Simulation summary

r2SCAN meta-GGA predicts that cubic Ti2Ni21B6 [Fm-3m, cubic] has a NN Ni–B separation of 2.05 angstrom, a shortest Ni–Ni bond length of 2.36 angstrom and a NN Ti–Ni separation of 2.39 angstrom.